DFT results

With r²SCAN with HSE06 band edges, we obtain for the point defect F_{S} in triclinic Lu5GaS9 [P-1] (site 2i at 0.09 0.98 0.81, in the growth that favours it most) a defect formation energy with EF halfway between the VBM and CBM of 1.10 eV. With r²SCAN with HSE06 band edges, we obtain for the point defect S_{P} in cobalt triphosphide skutterudite (in the growth that favours it most) (remark: further charges may be stable) a defect formation energy with EF halfway between the VBM and CBM of 0.96 eV. With r²SCAN+rVV10 with HSE06 band edges, we obtain for the point defect Ga_{Ge} in orthorhombic ordered GeSe0.5S0.5 [Pmc21] (site 2b at 0.5 0.36 0.25, in the growth that favours it most) a defect formation energy with EF halfway between the VBM and CBM of 0.89 eV. Calculations on the point defect Se_{Cd} in orthorhombic ordered CdTe0.25Se0.75 [Pmm2] (site 1a at 0 0 0, in the growth that favours it most) with r²SCAN+rVV10 with HSE06 band edges yield a defect formation energy with EF halfway between the VBM and CBM of 1.97 eV. Calculations on the point defect F_{Te} in orthorhombic CsTmZnTe3 [Cmcm] (site 8f at 0 0.38 0.55, in the growth that favours it most) with r²SCAN+rVV10 with HSE06 band edges yield a defect formation energy with EF halfway between the VBM and CBM of 1.58 eV. With r²SCAN+rVV10 with HSE06 band edges, we obtain for the point defect V_{Na} in monoclinic Na3Tm2InSe6 [C2/m] (site 4g at 0 0.33 0, in the growth that favours it most) (remark: further charges may be stable) a defect formation energy with EF halfway between the VBM and CBM of 0.31 eV. With r²SCAN with HSE06 band edges, we obtain for the point defect H_{i} in tetragonal platinum(II) sulfide (in the growth that favours it most) a defect formation energy with EF halfway between the VBM and CBM of 0.57 eV. Calculations on F on O's site in BaY4Si5O17 [P21/m] (site 4f at 0.36 0.67 0.7, in the growth that favours it most) with r²SCAN with HSE06 band edges yield a defect formation energy with EF halfway between the VBM and CBM of 0.14 eV. Calculations on Zn on Sn's site in chalcopyrite ZnSnN2 [I-42d] (in equilibrium with the phases into which the crystal would decompose) with r²SCAN with HSE06 band edges yield a defect formation energy with EF halfway between the VBM and CBM of 3.42 eV. Calculations on the point defect V_{Pd} in monoclinic palladium selenite [C2/m] (in equilibrium with the phases into which the crystal would decompose) with r²SCAN+rVV10 with HSE06 band edges yield a defect formation energy with EF halfway between the VBM and CBM of 2.31 eV. Calculations on F on S's site in CsKZrS3 [C2/c] (site 4e at 0 0.79 0.25, in the growth that favours it most) with r²SCAN+rVV10 with HSE06 band edges (remark: further charges may be stable) yield a defect formation energy with EF halfway between the VBM and CBM of -0.28 eV. With r²SCAN with HSE06 band edges, we obtain for Zr on La's site in monoclinic LaTaO4 [P21/c] (in the growth that favours it most) (remark: further charges may be stable) a defect formation energy with EF halfway between the VBM and CBM of -0.68 eV. Calculations on the point defect V_{Cd} in tetragonal CdBeTe2 [I-42d] (in the growth that favours it most) with r²SCAN+rVV10 with HSE06 band edges yield a defect formation energy with EF halfway between the VBM and CBM of 0.16 eV. Calculations on the point defect V_{C} in tetragonal Al2CS [P-4m2] (in the growth that favours it most) with r²SCAN with HSE06 band edges (remark: further charges may be stable) yield a defect formation energy with EF halfway between the VBM and CBM of 0.61 eV. With r²SCAN with HSE06 band edges, we obtain for the point defect In_{i} in orthorhombic bismuth indate [Pna21] (in the growth that favours it most) (remark: further charges may be stable) a defect formation energy with EF halfway between the VBM and CBM of 4.46 eV. With r²SCAN with HSE06 band edges, we obtain for the point defect O_{i} in low-temperature monoclinic bismuth phosphate (in the growth that favours it most) (remark: further charges may be stable) a defect formation energy with EF halfway between the VBM and CBM of 3.11 eV.